WIr5 (Cmmm, orthorhombic) by LDA => enthalpy of formation -0.2 eV per atom
ordered YAs0.75Sb0.25 (Cmmm, orthorhombic) by GGA-PBEsol (remark: without LO-TO splitting) => ω_max(Γ) 206 cm^-1
CaMg3Rh4N4 (I4/mmm, tetragonal) by HSE => enthalpy of formation -0.3 eV per atom
Cd4Pb2Se3STe2 (C2, monoclinic) by SevenNet-l3i5 (machine-learned potential) (remark: without LO-TO splitting) => ω_max(Γ) 218 cm^-1
TaNiSi4 (R-3m) by r²SCAN => ρ 6.616 g/cm³, mean nearest-neighbour distance 2.348 angstrom, a 3.680 angstrom, c lattice constant 22.60 angstrom, Ta-site bond length averaged over the 8 nearest neighbours 2.644 angstrom
Rb4HCl2Br (P2/m, monoclinic), -0.5% uniaxial strain along [100] by GGA-PBEsol => calculated smallest direct gap 3.661 eV
CoFe3Cu (P2/m, monoclinic) by r²SCAN => calculated energy gap 0.0 eV
Ta2AsPO10 (P-4m2, tetragonal) by HSE12 (remark: doubtful: it includes the strain energy of another functional's geometry) => enthalpy of mixing ΔH_mix from the P4/nmm end members TaPO5 and TaAsO5 13.54 meV/atom